Cu₂SrO₂ (I4₁/amd, no. 141) was studied in r2SCAN+rVV10, averaged at 300 K, where its direction-averaged hole mass equals 1.72 m_e.
Pt₂PdK₂Se₄ (Fmmm, no. 69) was studied in r2SCAN+rVV10, averaged at 300 K, where its direction-averaged hole mass equals 0.67 m_e.
Within a calculation of effective masses (r2SCAN on HSE06's structure, without spin-orbit coupling), ZrCuSiAs-type ZnLaAsO is found to have a direction-averaged hole mass of 0.44 m_e, an electron density-of-states effective mass of 0.34 m_e, an electron effective mass in the lightest direction of 0.19 m_e, a maximum directional electron effective mass of 1.23 m_e, a CB to CB+1 separation ΔE at the CBM k-point of 0.73 eV and a hole density-of-states effective mass of 1.66 m_e.
Ag₃NaO₂ (Ibam, no. 72) was studied in r2SCAN, averaged at 300 K, where its direction-averaged hole mass equals 1.10 m_e.
Within r2SCAN, averaged at 300 K, BaO (Cmcm, no. 63) is found to have a direction-averaged hole mass of 2.00 m_e.
Within r2SCAN+rVV10, averaged at 300 K, AgTaO3 (Pm-3m) is found to have a direction-averaged hole mass of 1.921 m_e.
Within r2SCAN+rVV10, averaged at 300 K, Zn₂SeCl₂ (C2, no. 5) is found to have a direction-averaged hole mass of 0.88 m_e.
Within a calculation of effective masses (r2SCAN on HSE06's structure, without spin-orbit coupling), Ag₂Se (Cmcm, no. 63) is found to have a direction-averaged hole mass of 0.50 m_e, an electron density-of-states effective mass of 0.51 m_e, an electron effective mass in the lightest direction of 0.23 m_e, a maximum directional electron effective mass of 0.56 m_e, a CB to CB+1 separation ΔE at the CBM k-point of 0.64 eV and a hole density-of-states effective mass of 0.72 m_e. In the lab, Ag2Se (P212121) shows a hole mass of 0.54 m_e and an electron mass of 0.19 m_e (in equilibrium with silver).
K3Cu3P2 (R-3m) was studied in r2SCAN, without spin-orbit coupling, averaged at 300 K, where its direction-averaged hole mass equals 1.32 m_e.
BiF₅ (I4/m, no. 87) was studied in r2SCAN, averaged at 300 K, where its direction-averaged hole mass equals 16.29 m_e.
KCuMnSe2 (I-4m2) was studied in r2SCAN+rVV10, averaged at 300 K, where its direction-averaged hole mass equals 1.06 m_e.
SnMnCa (P4/nmm, no. 129) was studied in r2SCAN+rVV10, averaged at 300 K, where its direction-averaged hole mass equals 0.45 m_e.
In₃Mg₂Sb₄Cl (I4̄m2, no. 119) was studied in a calculation of effective masses (r2SCAN on HSE06's structure, without spin-orbit coupling), where its direction-averaged hole mass equals 1.02 m_e, its electron density-of-states effective mass equals 0.04 m_e, its electron effective mass in the lightest direction equals 0.05 m_e, its maximum directional electron effective mass equals 0.05 m_e, its CB to CB+1 separation ΔE at the CBM k-point equals 1.34 eV and its hole density-of-states effective mass equals 2.49 m_e.
ZrCaTl₂S₄ (C2/c, no. 15) was studied in r2SCAN, averaged at 300 K, where its direction-averaged hole mass equals 0.35 m_e.
Within r2SCAN+rVV10, averaged at 300 K, Mn₂KSbSe (C2/m, no. 12) is found to have a direction-averaged hole mass of 0.70 m_e.
NbTaO₄Br₂ (P2₁/m, no. 11) was studied in r2SCAN+rVV10, averaged at 300 K, where its direction-averaged hole mass equals 1.94 m_e.